DFT results

## layered antiperovskite Li7O2Br3
PBEsol results
min. optical phonon freq. at Γ (imag. as negative): 76.46 cm-1
mean κ_lat (T = 300 K): 2.394 W/m·K
phonon thermal conductivity κph in the plane normal to c at 300 K: 2.843 W/m·K
c-axis phonon thermal conductivity κph at T = 300 K: 1.495 W/m·K
isotopically pure lattice thermal conductivity κ_pure at 300 K, averaged over x, y and z: 2.421 W/m·K

## Al4PtRh3 (Pmmm)
PBEsol results
min. optical phonon freq. at Γ (imag. as negative): 96.03 cm-1

## Al2Co2Si (P-3m1), -1% [0001] uniaxial strain
MACE-MPA-0 (machine-learned potential) results
min. optical phonon freq. at Γ (imag. as negative): 199.8 cm-1

## BiMg4 (P-3m1)
HSE06 results
min. optical phonon freq. at Γ (imag. as negative): 33.87 cm-1

## VZrAs (I4/mmm)
SevenNet-l3i5 (machine-learned potential) results
min. optical phonon freq. at Γ (imag. as negative): 111.7 cm-1

## CoRuTa (P63/mmc), +3% [0001] uniaxial strain
MACE-MPA-0 (machine-learned potential) results
min. optical phonon freq. at Γ (imag. as negative): 81.56 cm-1

## Ga4Ti2Ca (I4/mmm)
PBEsol results
min. optical phonon freq. at Γ (imag. as negative): 114.5 cm-1
ρph(300 K) in the ab plane: 54.71 μΩ-cm
phonon-limited resistivity along the c axis at 300 K: 24.36 μΩ-cm
electron-phonon coupling constant λ: 0.528
electron mean free path at 300 K: 3.870 nm

## Mn4BC (I422)
PBEsol results
min. optical phonon freq. at Γ (imag. as negative): -128.7 cm-1